First-principles data

r2SCAN+D4 run on YB [R-3m] finished: net magnetization = 0.00 μB/atom
r2SCAN run on O6Pt3Zn [Cmmm] finished: net magnetization = 0.00 μB/atom
r2SCAN+rVV10 run on Ca2LaZn [Cmcm] (remark: the magnetic order is undecided) finished: net magnetization = 0.12 μB/atom
HSE06 run on PtSnO4 [Cmmm] finished: net magnetization = 0.00 μB/atom
r2SCAN+rVV10 run on Hg2In4Rb [Cmmm] finished: net magnetization = 0.00 μB/atom
r2SCAN+U run on CrGeO6Sb [P42nm] finished: net magnetization = 0.00 μB/atom
r2SCAN run on CuIr2Te4 [Fd-3m] finished: net magnetization = 0.00 μB/atom
r2SCANh run on MgCdGa4S8 [P-4] finished: net magnetization = 0.00 μB/atom
r2SCAN run on MgPd [P4/mmm] finished: net magnetization = 0.00 μB/atom
r2SCAN run on BaGdCo2O5 [P4/mmm] finished: net magnetization = 0.00 μB/atom
r2SCAN run on Al3Sc5 [C2/m] (remark: the magnetic order is undecided) finished: net magnetization = 0.04 μB/atom
HSE06 run on Ge2MgNiO6 [R3] finished: net magnetization = 0.00 μB/atom